Computed values

compound  system  method  remark  result
amorphous In-Ga-Zn-O (In:Ga:Zn = 1:3:2)  Zn atom (bonded to 4 O at 1.90 to 2.17 Å), defect-free, quenched sample 3  r2SCAN meta-GGA  such values missed their lab check; a learned potential made the glass; the sign means little, as η is near 1  quadrupole coupling C_Q of ⁶⁷Zn 23.4 MHz; field-gradient asymmetry η 1
amorphous In-Ga-Zn-O (In:Ga:Zn = 5:1:6)  Zn atom (bonded to 4 O; 3.14 Å from the defect) at an O vacancy holding two H (charge 0; as two H on metals; the missing O was bonded to 1 In, 1 Ga and 1 Zn; nearest metals Zn at 1.9 Å, Ga at 1.9 Å, In at 2.3 Å, Zn at 3.4 Å and Zn at 3.5 Å)  HSE06 on r²SCAN geometries  such values missed their lab check; a learned potential made the glass  quadrupole coupling C_Q of ⁶⁷Zn -17.9 MHz
a-Ga-Zn-O (cation ratio Ga:Zn = 1:5)  Zn atom (bonded to 3 O; 3.69 Å from the defect) at an O vacancy holding one H (charge -1; as H on metal; the missing O was bonded to 4 Zn; nearest metals Zn at 1.7 Å, Zn at 2.1 Å, Zn at 2.2 Å, Zn at 2.7 Å and Ga at 3.1 Å)  LAK on r²SCAN geometries  such values missed their lab check; a learned potential made the glass; it may ionize in a larger cell; metals trap two of the electrons, and in HSE06 such forms are almost never as stable as charge +1  quadrupole coupling C_Q of ⁶⁷Zn 48.4 MHz
InGaZnO₄ in the amorphous phase  Zn atom (bonded to 5 O at 1.97 to 2.20 Å), defect-free, quenched sample 3  LAK on r²SCAN geometries  such values missed their lab check; a learned potential made the glass; the sign means little, as η is near 1  quadrupole coupling C_Q of ⁶⁷Zn 10.9 MHz
amorphous In-Ga-Zn-O (In:Ga:Zn = 1:1:2)  Zn atom (bonded to 4 O; 2.40 Å from the defect) at an O vacancy (charge +2; the missing O was bonded to 1 In, 1 Ga and 2 Zn; nearest metals Zn at 2.4 Å, Zn at 2.4 Å, Ga at 2.6 Å, Zn at 3.3 Å and Ga at 3.4 Å)  r2SCAN meta-GGA  such values missed their lab check; a learned potential made the glass; includes a lasting rearrangement of the glass  quadrupole coupling C_Q of ⁶⁷Zn 30.0 MHz; field-gradient asymmetry η 0.59
amorphous In-Ga-Zn oxide (In:Ga:Zn = 2:1:2)  Zn atom (bonded to 4 O; 3.76 Å from the defect) at an O vacancy (charge 0; the missing O was bonded to 2 In and 2 Zn; nearest metals Zn at 1.6 Å, Zn at 1.7 Å, In at 1.9 Å, In at 2.6 Å and Ga at 3.4 Å)  LAK on r²SCAN geometries  such values missed their lab check; a learned potential made the glass  quadrupole coupling C_Q of ⁶⁷Zn 9.0 MHz
amorphous In-Ga-Zn-O (In:Ga:Zn = 1:1:4)  Zn atom (bonded to 5 O at 1.91 to 2.19 Å), defect-free, quenched sample 3  r²SCAN with semicore states  such values missed their lab check; a learned potential made the glass  quadrupole coupling C_Q of ⁶⁷Zn -14.7 MHz
amorphous In-Ga-Zn oxide (In:Ga:Zn = 2:1:3)  Zn atom (neighbours O at 1.96, 1.99 and 2.08 Å; H at 1.61 Å; nearest metal Zn at 2.89 Å; 1.61 Å from the defect) at an O vacancy holding one H (charge -1; as H on metal; the missing O was bonded to 1 In and 2 Zn; nearest metals Zn at 1.9 Å, Zn at 2.2 Å, In at 2.4 Å, In at 2.8 Å and Zn at 3.1 Å)  r2SCAN meta-GGA  such values missed their lab check; a learned potential made the glass; it may ionize in a larger cell; metals trap two of the electrons, and in HSE06 such forms are almost never as stable as charge +1  quadrupole coupling C_Q of ⁶⁷Zn 22.7 MHz; field-gradient asymmetry η 0.79
a-In-Zn-O (cation ratio In:Zn = 1:1)  Zn atom (bonded to 4 O; 2.64 Å from the defect) at interstitial H (charge -1; as H on metal; nearest metals Zn at 1.6 Å, In at 2.1 Å, In at 2.3 Å, Zn at 2.6 Å and Zn at 3.1 Å)  r2SCAN meta-GGA  such values missed their lab check; a learned potential made the glass; usually not the lowest form at this charge; includes a lasting rearrangement of the glass  quadrupole coupling C_Q of ⁶⁷Zn 17.9 MHz; field-gradient asymmetry η 0.71
amorphous Ga-Zn oxide (Ga:Zn = 1:2)  Zn atom (bonded to 5 O at 2.07 to 2.39 Å), defect-free, quenched sample 1  r²SCAN with semicore states  such values missed their lab check; a learned potential made the glass  quadrupole coupling C_Q of ⁶⁷Zn 21.1 MHz
amorphous In-Ga-Zn oxide (In:Ga:Zn = 10:1:1)  Zn atom (bonded to 4 O; 3.35 Å from the defect) at an O vacancy (charge 0; the missing O was bonded to 3 In; nearest metals In at 2.0 Å, In at 2.1 Å, In at 2.3 Å, In at 2.9 Å and Zn at 3.2 Å)  r2SCAN meta-GGA  such values missed their lab check; a learned potential made the glass; it may ionize in a larger cell  quadrupole coupling C_Q of ⁶⁷Zn 26.6 MHz; field-gradient asymmetry η 0.12
amorphous In-Ga-Zn-O (In:Ga:Zn = 2:2:1)  Zn atom (bonded to 5 O; 2.91 Å from the defect) at interstitial H (charge -1; as a hydroxyl; nearest metals Ga at 2.3 Å, Ga at 2.8 Å, In at 2.9 Å, Zn at 2.9 Å and In at 3.3 Å)  LAK on r²SCAN geometries  such values missed their lab check; a learned potential made the glass; metals trap two of the electrons, and in HSE06 such forms are almost never as stable as charge +1; includes a lasting rearrangement of the glass  quadrupole coupling C_Q of ⁶⁷Zn -20.4 MHz
amorphous In-Zn oxide (In:Zn = 1:3)  Zn atom (with a share of the trapped electrons; neighbours O at 1.93 and 2.04 Å; nearest metal Zn at 2.48 Å; 2.03 Å from the defect) at an O vacancy holding one H (charge -1; as H on metal; the missing O was bonded to 1 In and 3 Zn; nearest metals Zn at 1.9 Å, Zn at 2.0 Å, Zn at 2.1 Å, In at 2.1 Å and Zn at 3.0 Å)  HSE06 on r²SCAN geometries  such values missed their lab check; a learned potential made the glass; it may ionize in a larger cell; metals trap two of the electrons, and in HSE06 such forms are almost never as stable as charge +1  quadrupole coupling C_Q of ⁶⁷Zn 41.6 MHz; field-gradient asymmetry η 0.72
a-Ga-Zn-O (cation ratio Ga:Zn = 1:1)  Zn atom (bonded to 4 O at 1.98 to 2.09 Å), defect-free, quenched sample 1  LAK on r²SCAN geometries  such values missed their lab check; a learned potential made the glass  quadrupole coupling C_Q of ⁶⁷Zn 7.4 MHz
amorphous In-Ga-Zn-O (In:Ga:Zn = 1:3:6)  Zn atom (bonded to 4 O; 3.75 Å from the defect) at an O vacancy (charge +2; the missing O was bonded to 4 Zn; nearest metals Zn at 2.2 Å, Zn at 2.3 Å, Zn at 2.5 Å, Zn at 2.6 Å and Zn at 2.7 Å)  LAK on r²SCAN geometries  such values missed their lab check; a learned potential made the glass  quadrupole coupling C_Q of ⁶⁷Zn -17.4 MHz
amorphous In-Ga-Zn-O (In:Ga:Zn = 3:1:2)  Zn atom (bonded to 4 O at 1.93 to 2.00 Å), defect-free, quenched sample 5  HSE06 on r²SCAN geometries  such values missed their lab check; a learned potential made the glass  quadrupole coupling C_Q of ⁶⁷Zn 16.0 MHz